Crystal	Case	Functional	Remark	Result
amorphous InGaZnO4 with a low mass density of 4.75 g cm⁻³	Ga atom (bonded to 4 O at 1.81 to 1.97 Å), pristine structure from quench run 7	r2SCAN with semicore states	such values missed their lab check; a learned potential made the glass	quadrupole coupling C_Q of ⁷¹Ga 52.7 MHz
am-Ga2O3	Ga atom (with a share of the trapped electrons; neighbours O at 1.92, 1.94 and 1.97 Å; nearest metal Ga at 2.87 Å; 1.43 Å from the defect) at an O vacancy (charge 0; the missing O was bonded to 4 Ga; nearest metals Ga at 1.4 Å, Ga at 2.0 Å, Ga at 2.1 Å, Ga at 2.2 Å and Ga at 3.4 Å)	r²SCAN	such values missed their lab check; a learned potential made the glass	quadrupole coupling C_Q of ⁷¹Ga -26.7 MHz; field-gradient asymmetry η 0.56
In-Ga-Zn oxide (amorphous, 1:3:2 metal atomic ratio)	Ga atom (bonded to 4 O; 3.63 Å from the defect) at interstitial H (charge +1; as a hydroxyl; nearest metals Ga at 2.3 Å, Zn at 2.4 Å, Ga at 3.3 Å, Zn at 3.3 Å and Zn at 3.4 Å)	HSE06 on r2SCAN geometries	such values missed their lab check; a learned potential made the glass	quadrupole coupling C_Q of ⁷¹Ga -10.0 MHz
amorphous In-Ga oxide (In:Ga = 1:5)	Ga atom (bonded to 4 O; 3.86 Å from the defect) at an O vacancy (charge 0; the missing O was bonded to 4 Ga; nearest metals Ga at 1.3 Å, Ga at 1.6 Å, Ga at 2.3 Å, Ga at 2.3 Å and Ga at 3.4 Å)	HSE06 on r2SCAN geometries	such values missed their lab check; a learned potential made the glass	quadrupole coupling C_Q of ⁷¹Ga -11.9 MHz
amorphous In-Ga mixed oxide with a molar In-to-Ga ratio of 1:1	Ga atom (bonded to 4 O at 1.81 to 1.88 Å), pristine structure from quench run 4	r2SCAN with semicore states	such values missed their lab check; a learned potential made the glass	quadrupole coupling C_Q of ⁷¹Ga 25.2 MHz
In-Ga-Zn oxide (amorphous, 1:1:2 metal atomic ratio)	Ga atom (bonded to 4 O at 1.83 to 1.89 Å) (the higher in coupling of 2 such), pristine structure from quench run 4	r2SCAN with semicore states	such values missed their lab check; a learned potential made the glass	quadrupole coupling C_Q of ⁷¹Ga 15.3 MHz